DFT results

We ran RPA@r²SCAN on Zr4SeS3 in I4mm and found that its energy of mixing from ZrS and ZrSe in the P4/nmm structure is 25.18 meV/atom.

We ran r2SCAN on a neutral Sb vacancy (site 1 of 3) in B6P2AsSb3 in P3m1 (48-atom cell) and found that its mean outward shift of the defect site's first shell of neighbours is 0.183 Å and its largest shift of a host atom is 0.201 Å.

When Cr2ZnGeO6 in R3 is calculated with HSE06, the computed widest gap near the Fermi level is 4.313 eV, the computed gap between filled and empty levels is 4.313 eV and the largest spin moment on one atom is 2.645 μB.

When the (101) face of ZnNi4Sc5 in P4/mmm (12.4 Å film) is calculated with r2SCAN, the mean distance to the nearest neighbour is 2.647 Å, the distance between the film's outermost nuclei is 11.81 Å and the shortest distance between two atoms is 2.517 Å.

We ran vdW-DF-C09 on Ir(Fe) in CsCl-type AlFe (1 in 16) and found that its density of states within about 0.4 eV of the Fermi level is 1.141 states/eV per atom, its spin polarisation near the Fermi level is -60.65 %, its net spin moment of the cell is 10.5 μB and its largest spin moment on one atom is 0.763 μB.

We ran SG4 on the (010) face of HgCd2Se2Te in Cm (11.0 Å film) and found that its electron affinity is 4.3 eV.

We ran TM on NbTa3Li3CsS12 in R-3 (remark: doubtful: it includes the strain energy of another functional's geometry) and found that its energy of mixing from CsLi3Ta4S12 and CsLi3Nb4S12 in the Im-3 structure is -0.223 meV/atom.

When Na5HCl4 in R-3m is calculated with HSE06, the lattice constant a is 3.909 Å, the lattice constant c is 47.88 Å, the density is 2.027 g/cm³, the mean distance to the nearest neighbour is 2.749 Å and the shortest distance between two atoms is 2.628 Å.

When the (100) face of RhNdSi3 in I4mm (4.2 Å film) is calculated with PBEsol+SOC, the surface energy is 1.5 J/m².

When Hg(Al) (site 4 of 5) in Al5InAs4Sb2 in P3m1 (1 in 20) is calculated with revM11 (remark: doubtful), the computed widest gap near the Fermi level is 1.667 eV, the net spin moment of the cell is 0.000 μB and the largest spin moment on one atom is 0.000 μB.

When the (001) face of Rh2B in Pnnm (4.7 Å film) is calculated with PBEsol, the computed band gap is 0.0 eV.

When H(i)× in HfCaLi2F8 in I-4 (24-atom cell) is calculated with LDA, the net spin moment of the cell is 1 μB.

When Ag(Ca) in WCaO4 in P2/c (1 in 4) is calculated with r2SCAN, the net spin moment of the cell is 1 μB and the largest spin moment on one atom is 0.469 μB.

When a neutral Fe vacancy (site 6 of 6) in MnFe14Ge in Cmmm (32-atom cell) is calculated with r2SCAN, the largest shift of a host atom is 0.250 Å.

When a 2D sheet of MnTe2S6 in C2/m (1 layer) is calculated with HSE06, the computed band gap is 0.2 eV.

When V(Ni)× (site 2 of 2) in Al4AgNi3 in P4/mmm (32-atom cell, from the pure elements) is calculated with BEEF-vdW (remark: doubtful: it includes the strain energy of another functional's geometry), the formation energy is 1.2 eV.